Formula & Symmetry & Case & Method & Remark & ¹⁷O isotropic hyperfine coupling constant [MHz] & Electron–nuclear dipolar coupling constant T for ¹⁷O (A∥ = A$_{iso}$ + 2T) [MHz] & ¹⁷O nuclear quadrupole coupling e²Qq/h [MHz] & Atomic spin population (Voronoi partitioning) [electrons] \\
\hline
α-quartz SiO2 & P3221 & P on Si's site, charge 0, spin 1/2, about C2 symmetry, nucleus: O with 1 Si at 1.62 Å and 1 P at 1.67 Å, 1.67 Å from the atom with the most spin, mean of 2 alike & PBEsol on HSE06 geometries & this charge is never the stable one & -136 & -27.9 & -5.80 & 0.177 \\
α-Al$_{2}$O$_{3}$ & - & P-for-O substitution (P$_{O}$), charge 0, spin 1/2, about C2 symmetry, nucleus: O with 4 Al at 1.86 to 2.03 Å, 2.73 Å from the atom with the most spin, mean of 2 alike & DD-PBE0 on HSE06 geometries & - & -9.37 & -3.75 & 3.31 & 0.024 \\